Computed values

compound & symmetry & method & average interband ε₂ between 800 and 2500 nm \\
\hline
Y$_3$AgAl$_3$Si$_2$ & P$\bar{6}$2m & r2SCAN & 30 \\
YGa$_2$Sn & P4/mmm & r2SCAN & 41 \\
La2RuIr3Si4 & P-4m2 & r2SCAN & 20 \\
TaB2 & I41/amd & r2SCAN & 43 \\
Sc$_2$RuZn$_4$ & P4/nmm & r2SCAN & 31 \\
Y3Zn & Immm & r2SCAN & 33 \\
Sc$_2$RuZn$_3$ & R$\bar{3}$m & r2SCAN & 30 \\
Pd$_3$Ge & I4/mcm & r2SCAN & 49 \\
Y$_4$Mg$_3$Ag & P4/mmm & r2SCAN & 25 \\
MgPd$_4$Au$_3$ & I4/mmm & r2SCAN & 43 \\
TiRhPdAu & Pmmm & r2SCAN & 30 \\
Ta$_4$Nb$_3$W & Pmna & r2SCAN & 13 \\
ScZrCSe & P$\bar{3}$m1 & r2SCAN & 16 \\
TaV$_2$Al$_4$ & I4/mmm & r2SCAN & 24 \\
NaTl-type LiCd & Fd-3m & r2SCAN & 19 \\
Ba$_3$Pd$_2$Sn$_4$ & C2/m & r2SCAN & 18 \\